First-principles data

(110)-oriented As1 O4 Pd1 surface in I4₁md, 4.6 Å thick film
functional: r2SCAN+D3(BJ)-ATM
surface energy per unit area: 0.7 J m⁻²

Au5 Ba2 Pt5 in Pmmm, substitutional Hg on the Au site (next to 2 Au and 4 Pt), with 20% mercury
functional: r2SCAN
mean distance between the dopant and its 6 nearest neighbours: 2.792 Å
relative change in volume per atom: 1.487 %

Au3GeSb in P-1
functional: MACE-MPA-0 (machine-learned potential)
remark: doubtful; without LO-TO splitting
highest-frequency Γ mode without LO–TO splitting: 170 cm-1

(010)-oriented Al2 Ga2 N1 P3 surface in Cm, 9.1 Å thick film
functional: PBEsol
E_vac − E_VBM: 5.4 eV